initially bare α-Al2O3(0001), then modified (added HCl: 0.7 per nm²), recoil ejection of Cl from the surface, PKA: outermost Cl with 1 Cl–Al bond to the surface, direction: outward normal, cell: 1.37 nm², temperature: 0 K; r2SCAN molecular dynamics (remark: not checked against measurements; it probably comes clear as an ion, and the cost of making it neutral is counted); threshold recoil energy 6.59 eV; ratio of the threshold recoil energy to the frozen-atom removal energy 1.18